amorphous InZnO_x (In/Zn = 1/2), Zn atom (bonded to 4 O at 1.91 to 2.07 Å), melt-quench model no. 4, without defects
functional: r2SCAN
remark: such values missed their lab check; a learned potential made the glass
C_Q (e²qQ/h) of ⁶⁷Zn: -19.5 MHz
quadrupole asymmetry parameter η: 0.87

amorphous GaZnO_x (Ga/Zn = 1/5), Zn atom (bonded to 4 O; 2.61 Å from the defect) at interstitial H (charge +1; as a hydroxyl; nearest metals Ga at 2.5 Å, Zn at 2.6 Å, Zn at 2.9 Å, Zn at 2.9 Å and Zn at 3.0 Å)
functional: r2SCAN
remark: such values missed their lab check; a learned potential made the glass
C_Q (e²qQ/h) of ⁶⁷Zn: 25.9 MHz
quadrupole asymmetry parameter η: 0.81